{"compound": "SrAl2PtPb", "space_group": "Fmm2", "method": "DFT (LDA)", "V/N [Å^3/atom]": 21.9}
{"compound": "cubic Ca2Ta2O7 (calcium pyrotantalate)", "space_group": "Fd-3m", "system": "uniaxially strained by -3% along [111]", "method": "r2SCAN+SOC", "calculated direct gap Eg,dir [eV]": 2.691}
{"compound": "monoclinic Mo1 Nb1 Si4", "space_group": "C2/m", "method": "SevenNet-l3i5 (machine-learned potential)", "polycrystalline shear modulus in the Voigt-Reuss-Hill approximation [GPa]": 90.49, "Hill Young's modulus EH [GPa]": 237.5, "Poisson's ratio (Voigt–Reuss–Hill average)": 0.312, "longitudinal acoustic velocity (polycrystalline average) [km/s]": 7.522, "isotropic aggregate VS [km/s]": 3.930, "elastic-constant Debye temperature TD [K]": 540.2}
{"compound": "rhombohedral ZnSiN2 (zinc silicon nitride)", "space_group": "R-3m", "method": "DFT (LDA)", "conduction-band effective mass [m_e]": 0.42}
{"compound": "Heusler MnCo2Si", "space_group": "Fm-3m", "system": "+3% biaxial strain parallel to (110)", "experiment": "unstrained MnCo2Si (full-Heusler, Fm-3m): band gap 0 eV (metallic, no gap)", "method": "hybrid DFT (HSE06)", "calculated VBM–CBM gap [eV]": 0.00}
{"compound": "rhombohedral As2 Ga6 In1 Sb5", "space_group": "R3m", "method": "MN12-SX", "calculated VBM–CBM gap [eV]": 0.00}
{"compound": "monoclinic As1 Mg4 N6 P1", "space_group": "Cm", "method": "MS-B86bl", "directional harmonic mean hole mass ⟨1/mh*⟩⁻¹ [m_e]": 1.355, "ΔE_mix vs. Cmc21 Mg2PN3 and Cmc21 Mg2AsN3 [meV per atom]": 7.111}
{"compound": "monoclinic Ag1 Cu4", "space_group": "C2/m", "method": "hybrid DFT (HSE06)", "V/N [Å^3/atom]": 13.2}